DFT results

Hartree-Fock gives SbAlO$_{3}$ [R3m, rhombohedral] a volume of 11.8 Å³/atom.

PBEsol gives Y$_{2}$Ag$_{2}$MgGa$_{2}$ [C2/m, monoclinic] a volume of 20.6 Å³/atom.

PET-MAD-S 1.6 (machine-learned potential) gives LiCaMgSiN3 [C2/m] a volume of 11.6 Å³/atom.

r²SCAN+D4 gives Be2Mg4TeSe2S3 [Cm] a volume of 22.3 Å³/atom.

vdW-DF3-opt1 gives GeScBiTe$_{4}$ [I-4m2, tetragonal] a volume of 31.1 Å³/atom.

PBEsol predicts that AuCu$_{8}$ [I4/mmm, tetragonal] has a volume of 12.0 Å³/atom.

r2SCAN predicts that Au$_{2}$AgZn [P4/mmm, tetragonal] has a volume of 16.5 Å³/atom.

PBEsol gives PdFeOTe [P4/nmm, tetragonal] a volume of 15.5 Å³/atom.

SevenNet-l3i5 (machine-learned potential) predicts that SnSi3 [Pmmn] has a volume of 24.0 Å³/atom.

PBEsol predicts that V$_{2}$MnSi$_{6}$ [C222, orthorhombic] has a volume of 12.1 Å³/atom.

r2SCAN predicts that CuNi$_{3}$Sn$_{2}$Sb [Cm, monoclinic] has a volume of 16.7 Å³/atom.

HSE06 gives Ga2AlPAs2 [Imm2] a volume of 22.0 Å³/atom.

PBEsol gives Ba2Cu2CoO2S2 [I4/mmm] a volume of 16.3 Å³/atom.

r²SCAN+D4+SOC gives Sr$_{2}$SbBr [I4$_{1}$/amd, tetragonal] a volume of 36.0 Å³/atom.

PBEsol gives LaScVAsO8 [I-4m2] a volume of 13.3 Å³/atom.

vdW-DF-cx predicts that GeSc$_{2}$Te$_{4}$ [I-4, tetragonal] has a volume of 36.0 Å³/atom.